Simulation summary

Compound & Space group & Case & measured & Method & Remark & Result \\
\hline
B2 AlPd & Pm3̄m, cubic & (100)-oriented surface, top layer half a plane of Pd, then Al & - & r²SCAN & - & out-of-plane displacement of outer palladium atoms (positive away from the slab centre) -0.16 angstrom \\
GeSeS & P21/c & (100) surface, ending in SeS over Ge, from the bulk band edges & - & r²SCAN+rVV10 & - & VBM depth below vacuum 6.20 eV \\
zircon-type LuAsO₄ & - & (101)-oriented surface, top layer Lu, then 2 O & - & r²SCAN & - & surface energy σ 1.19 J m-2 \\
yttrium molybdenum oxide (Y₃MoO₆) & R3̄, rhombohedral & neutral oxygen vacancy, 18f (0.03, 0.21, 0.4), under oxygen-rich growth conditions & - & r²SCAN+U & - & total magnetic moment change ΔM 0.0 μ_B \\
silver cobalt fluoride (AgCoF₅) & C2/c, monoclinic & (110)-oriented surface, top layer half a plane of F, then F and F, from the bulk band edges & - & HSE06 & - & CBM depth below vacuum 7.91 eV \\
HfI4 & C2/c & Ho on Hf's site & - & HSE06 & further charges may be stable; 4f levels left out & E(+/0) - E_VBM 0.27 eV; E_CBM - E(+/0) 2.59 eV; E(0/-) - E_VBM 0.69 eV; E_CBM - E(0/-) 2.17 eV \\
alpha-quartz GeO₂ & P3₁21, trigonal & complex formed by a nitrogen substitutional on oxygen and a silicon substitutional on germanium & - & HSE06 & - & Eb for (N_O–Si_Ge)⁺ formed from N_O⁺ + Si_Ge⁰ (positive = bound) -0.13 eV; Eb for (N_O–Si_Ge)⁰ formed from N_O⁰ + Si_Ge⁰ (positive = bound) -0.29 eV; Eb for (N_O–Si_Ge)⁻ formed from N_O⁻ + Si_Ge⁰ (positive = bound) -0.41 eV \\
ordered KMgAs₀.₅P₀.₅ & P4mm, tetragonal & phosphorus vacancy, Δμ at the growth limit of lowest defect ΔHf & - & r²SCAN+rVV10 with HSE06 band edges & - & charge-state +3 formation energy (EF at the VB maximum) -0.38 eV; charge-state +2 formation energy (EF at the VB maximum) -0.59 eV; charge-state +1 formation energy (EF at the VB maximum) -0.10 eV; charge-state 0 formation energy (EF at the VB maximum) 1.85 eV; charge-state -1 formation energy (EF at the VB maximum) 4.38 eV; charge-state -2 formation energy (EF at the VB maximum) 7.15 eV \\
cerium copper antimonide (CeCuSb₂) & P4/nmm, tetragonal & (101)-oriented surface, top layer Sb, then CuSb & - & r²SCAN & - & surface energy σ 0.76 J m-2 \\
ThCr2Si2-type Ir₂SmSi₂ & - & dilute Ga impurity & - & r²SCAN & it replaces Si; with a chemical potential of -1.43 eV for the replaced atom & dissolution energy from the elemental solute -0.77 eV \\
intermetallic ZrPtZn₅ & P4/mmm, tetragonal & (001)-oriented surface, top layer half a plane of Pt, then 2 Zn & - & r²SCAN & - & surface energy σ 1.37 J m-2 \\
β-Ga₂O₃ & - & iron substitutional on gallium & Ga2O3 (β, C2/m): defect level below the conduction band 0.8 eV (for Fe, deep acceptor, mainly on octahedral Ga(II) site) & HSE06 & - & E(+/0) - E_VBM 0.64 eV; E_CBM - E(+/0) 3.54 eV; E(0/-) - E_VBM 3.79 eV; E_CBM - E(0/-) 0.39 eV \\
strontium phosphide (SrP₃) & C2/m, monoclinic & silicon substitutional on phosphorus, Wyckoff position 4i (0.42, 0, 0.13) & - & HSE06 & - & E(0/-) - E_VBM 0.04 eV; E_CBM - E(0/-) 0.93 eV \\
CaF2 & Fm-3m & vacancy of Ca next to interstitial H & - & r²SCAN & the host may rearrange around v_Ca–H_i(+1) & E(+/0) - E_VBM 0.10 eV \\
cerium nickel boride (Ce₂NiB₁₀) & Pbam, orthorhombic & (201)-oriented surface, top layer 2 B, then B & - & r²SCAN & - & workfunction 3.92 eV \\
ordered Ga₁.₇₅Al₀.₂₅O₃ & P1̄, triclinic & gallium vacancy, Wyckoff position 2i (0.09, 0.09, 0.7) & - & r²SCAN with HSE06 band edges & - & E(2-/3-) - E_VBM 2.31 eV; E_CBM - E(2-/3-) 2.07 eV \\
NaS2 & I-42d & (001) surface, ending in 2 S over Na, 2 S and 2 Na & - & r²SCAN & - & out-of-plane displacement of outer sulfur atoms (positive away from the slab centre) -0.04 angstrom \\
Cr₂Sc₂Ba₃As₂O₅ & I4/mmm, tetragonal & (101)-oriented surface, top layer As, then Cr & - & r²SCAN & - & workfunction 2.79 eV \\
ordered Hg₀.₂₅Cd₀.₇₅Te & P4̄3m, cubic & iron substitutional on cadmium & - & r²SCAN+rVV10 with HSE06 band edges & - & E(+/0) - E_VBM 0.29 eV; E_CBM - E(+/0) 0.83 eV \\
Al₂CaSiO₆ & Cc, monoclinic & cerium substitutional on calcium & - & HSE06 & further charges may be stable & E(2+/+) - E_VBM 1.49 eV; E_CBM - E(2+/+) 5.15 eV; E(+/0) - E_VBM 6.03 eV; E_CBM - E(+/0) 0.62 eV \\
Hf₀.₅₁₉Sn₀.₄₈₁Se₂ & P3̄m1, trigonal & randomly substituted solid solution & - & r²SCAN+rVV10 & - & alloy formation energy relative to the end members 41.2 meV/atom; mixing enthalpy interaction parameter 0.496 eV per shared site; volumetric mass density 6.54 g/cm3; relative volume deviation from Vegard's law 1.1 % \\
C₉H₇BrCuN₃O₂ & P1̄, triclinic & (111)-oriented surface, top layer CNH₂Br, then CuC₄N₂H & - & r²SCAN+rVV10 & - & out-of-plane displacement of outer bromine atoms (positive away from the slab centre) 0.07 angstrom; out-of-plane displacement of outer carbon atoms (positive away from the slab centre) 0.33 angstrom; out-of-plane displacement of outer nitrogen atoms (positive away from the slab centre) 0.38 angstrom \\
BiO₄N & Pcca, orthorhombic & lithium in an interstitial position & - & r²SCAN+rVV10 with HSE06 band edges & further charges may be stable & ZPL energy for hole capture by the 0 charge state 3.28 eV; lattice relaxation energy for hole capture by the 0 charge state 1.64 eV; emission maximum assuming radiative hole capture by a center of charge 0 1.64 eV; 300 K emission peak width (FWHM) for capture of a VBM hole by the 0 charge state 0.88 eV \\
B1 AgCl & - & (311)-oriented surface, top layer half a plane of Ag, then Cl & - & r²SCAN & - & surface energy σ 0.28 J m-2 \\